{"compound": "rutile TiO2", "system": "Ir(Ti), charge +3, spin 1, about D2h symmetry, nucleus: Ti with 6 O at 1.84 to 2.10 Å, 3.08 Å from the atom with the most spin, mean of 2 alike", "method": "r2SCAN on HSE06 geometries", "remark": "hardly checked against measurements for such a metal; the ground state is unsure; in a test radical the isotropic part was over 25% off the all-electron value", "A_iso(⁴⁷Ti) [MHz]": -5.59, "axial component of the ⁴⁷Ti hyperfine tensor, (A∥ − a_iso)/2 [MHz]": -1.09}
{"compound": "beta-Ga2O3", "space_group": "C2/m", "system": "Ti(Ga)-Be(Ga), charge +1, spin 1/2, on the Ga site with 4 O at a mean 1.84 Å and the Ga site with 6 O at a mean 2.00 Å, about Cs symmetry, nucleus: Ti with 6 O at 1.87 to 2.10 Å, part of the defect, 3.51 Å from the atom with the most spin", "method": "HSE06", "remark": "transition-metal guests' couplings missed their lab check", "A_iso(⁴⁷Ti) [MHz]": 0.04, "axial component of the ⁴⁷Ti hyperfine tensor, (A∥ − a_iso)/2 [MHz]": -0.10}